First-principles data

With PBEsol+DMFT, we obtain for KTcCl6 [R-3m] (+2.25% shear strain between [1-100] and [11-20]) a largest lasting moment of a d shell in the paramagnet of 1.817 μB, a largest instantaneous moment of a d shell of 2.363 μB and a mass enhancement of the quasiparticles of 2.696.